| Compound | Space group | Case | Theory | Remark | Result | lab value |
|---|---|---|---|---|---|---|
| O2 Pd1 Ra1 | Cmcm | - | DFT-LDA | doubtful: it includes the strain energy of another functional's geometry | E_form -1.83 eV atom⁻¹ | - |
| Cu13 Pt2(001) | P-1 | film thickness 10.9 Å | EAM (force field) | - | specific surface energy 1.88 J/m² | - |
| Cu2 Ga1 La1 Sn1(100) | P4/nmm | film thickness 10.9 Å | DFT (PBEsol) | - | density of electronic states g(E) within roughly 0.2 eV on either side of the Fermi level 0.631 states/eV per atom | - |
| Al1 As3 In5 Sb3 | Amm2 | Se on the As site (next to 6 In), substituted fraction x = 1/12 | r2SCAN meta-GGA | doubtful: the cells may differ in a second way, such as a distortion that only some of them made, so their differences needn't come from the stated change | density of electronic states g(E) within roughly 0.4 eV on either side of the Fermi level 0.339 states/eV per atom | - |
| 4H-niobium(IV) selenide | P-6m2 | Al on the Nb site (site 3 of 3), substituted fraction x = 1/12 | r2SCAN+D3(BJ) | - | lattice constant a 3.466 angstrom; unit-cell edge length c 25.38 angstrom; average of the 6 shortest interatomic distances from the doping site 2.619 angstrom; volume change per atom 0.567 % | - |
| CoNiCuAl | F-43m | - | MACE-MPA-0 (machine-learned potential) | - | softest optical mode frequency at q = 0 (negative if unstable) 182.6 cm^-1 | - |
| silicon dioxide | Cmc21 | H on the O site (site 2 of 5), substituted fraction x = 1/16 | r2SCANh | - | calculated widest gap in the density of states around EF 4.056 eV; calculated ε(lowest unoccupied) − ε(highest occupied) 2.409 eV; net spin magnetization integrated over the cell 1 Bohr magnetons; largest atomic spin magnetic moment 0.100 Bohr magnetons | undoped SiO2 (phase not stated): band gap 9.0 eV (indirect) |
| Pd2 Sb1 Sr1 | Pmmn | - | DFT (PBEsol) | - | density of electronic states g(E) within roughly 0.4 eV on either side of the Fermi level 0.461 states/eV per atom | - |